{"formula": "amorphous InZnO_x (In/Zn = 1/5)", "case": "hydroxyl's O at interstitial H (charge +1)", "xc": "LAK with a full core hole on r2SCAN geometries", "remark": "such values missed their lab check; a learned potential made the glass; some sites include a lasting rearrangement of the glass", "first-moment (centroid) shift ΔE of the O K-edge absorption versus the same atom in the defect-free host, mean for 27 sites [eV]": 1.08, "lowest value over 27 sites of the oxygen K-edge X-ray absorption centroid shift, referenced to the same atom without the defect [eV]": 0.63, "maximum signed shift among 27 sites of the O K-edge NEXAFS centroid from that of the same atom in the defect-free cell [eV]": 1.49, "spread (1 s.d.) of the shift in the centre of gravity of the O K-edge absorption among 27 sites [eV]": 0.24, "O K-edge absorption centroid shift relative to the same atom without the defect, averaged over the 6 sites coordinated by 1 In and 2 Zn [eV]": 1.16, "O K-edge XAS centroid shift versus the same atom in the defect-free cell, averaged over 19 sites with 3 Zn neighbours [eV]": 1.04}
{"formula": "Si", "case": "Al-Al pair (AlSi–AlSi), total magnetic moment 1 μB for q = -1 and 0 μB for q = -2", "xc": "HISS", "remark": "the pair isn't bound at some charges; such values missed their lab check", "E_abs for electron photoemission to the conduction band from q = -2 (vertical) [eV]": 0.34, "vertical photoluminescence energy for hole capture at charge -2 [eV]": 1.08}